Computed values

formula	space group	case	method	remark	result
PdCo$_{4}$(10$\bar{1}$1) slab	P$\bar{3}$m1, trigonal	8.8 Å film	BEEF-vdW	-	vacuum work function 4.9 eV
FeAgO$_{2}$	-	thin (001)-oriented layer, about 10 Å thick (on the ordered crystal's own axes)	GGA-PBEsol	-	magnetic moment per atom 0.5 μ_B/atom
Nb2WS5Se	Cm	-	r2SCAN+D3(BJ)	-	N(E) within ~0.2 eV of E$_{F}$ 0.604 states/eV per atom
Ni$_{2}$PdGe$_{2}$Si	P4mm, tetragonal	-	r²SCAN	-	lattice constant a 3.849 Å; c lattice constant 5.644 Å
PtLaCaSi	Pm, monoclinic	-	HSE	-	ΔH$_{f}$ -0.9 eV atom⁻¹
TeSe5	C2	neutral Te vacancy, 36-atom cell	GGA-PBEsol	-	theoretical E$_{LUMO}$ − E$_{HOMO}$ 0.000 eV
Ni2GaSi	P4/mmm	-	WC	-	N(E) within ~0.2 eV of E$_{F}$ 0.240 states/eV per atom; mean Fermi velocity ⟨v$_{F}$⟩ 7.817 10⁵ m/s
CoTeBr	R3m	-	LDA+U	-	effective mass of electrons 0.61 m0
Co$_{2}$Ru$_{3}$(10$\bar{1}$0) slab	P$\bar{3}$m1, trigonal	4.6 Å film	r²SCAN	-	magnetic moment per atom 1.0 μ_B/atom
Cu$_{2}$Y$_{3}$GdO$_{8}$	Amm2, orthorhombic	-	MACE-MPA-0 (machine-learned potential)	-	highest Gamma-point phonon wavenumber of the calculated cell 563.4 cm^-1
Ni$_{2}$Co$_{3}$Rh(11$\bar{2}$0) slab	P3m1, trigonal	5.1 Å film	vdW-DF-C09	-	N(E) within ~0.2 eV of E$_{F}$ 1.562 states/eV per atom; spin polarization ratio near the Fermi energy -58.77 %; maximum local spin moment 1.911 μB
D024 TiPd3	P63/mmc	Pt substituting for Ti (site 1 of 2), 1 in 12	HSE	-	N(E) within ~0.4 eV of E$_{F}$ 0.248 states/eV per atom
YVO4	Cmcm	Hf substituting for Y, 1 in 6	r2SCAN+rVV10	-	total spin magnetic moment of the cell 0.973 μB; maximum local spin moment 0.174 μB
InAl$_{3}$Mg$_{2}$Te$_{8}$	Pm, monoclinic	-	PET-OMAD-S (machine-learned potential)	-	transverse wave speed c$_{T}$ in a polycrystalline solid 1.686 km s⁻¹; Debye temperature Θ$_{D}$ from the average sound velocity 176.0 K
In$_{8}$P$_{7}$As	Pmmm, orthorhombic	$\mathrm{P_{i}}^{0}$, 32-atom cell	HSE	-	N(E) within ~0.4 eV of E$_{F}$ 0.209 states/eV per atom
AlIn$_{5}$As$_{2}$Sb$_{4}$	Pmm2, orthorhombic	$\mathrm{In_{Sb}}^{0}$ (site 4 of 4), 24-atom cell, from the pure elements	OFR2	doubtful: it includes the strain energy of another functional's geometry	ΔE$_{f}$ 0.0 eV
ZnMg$_{4}$S$_{3}$Se$_{2}$	Cm, monoclinic	-	LDA	doubtful	hole effective mass (harmonic mean over directions) 0.526 m0
AlFe$_{4}$VSi$_{2}$(11$\bar{2}$0) slab	R$\bar{3}$m, rhombohedral	3.9 Å film	PBEsol+SOC	doubtful	magnetic moment per atom 0.5 μ_B/atom
IrScLiSb(110) slab	F$\bar{4}$3m, cubic	11.3 Å film	r2SCAN+D3(BJ)-ATM	-	vacuum work function 2.6 eV
AuSbTe$_{2}$	Cmmm, orthorhombic	$\mathrm{Sb_{Te}}^{0}$, 32-atom cell	r²SCAN	-	N(E) within ~0.4 eV of E$_{F}$ 0.452 states/eV per atom
Fr2MoOCl5	I4mm	(100) surface, 7.3 Å film	HSE	-	ionisation energy 6.7 eV
Y3Pd12Ag	P4/mmm	neutral Y vacancy (site 1 of 2), 32-atom cell, from the pure elements	r²SCAN	-	ΔE$_{f}$ 5.3 eV
Ta$_{2}$Si	I4/mcm, tetragonal	$\mathrm{Cd_{Si}}$, 1 in 8	GGA-PBEsol	-	N(E) within ~0.4 eV of E$_{F}$ 0.600 states/eV per atom
AlSr$_{2}$GeAs	P2$_{1}$/m, monoclinic	-	HISS	-	effective mass of electrons 0.41 m0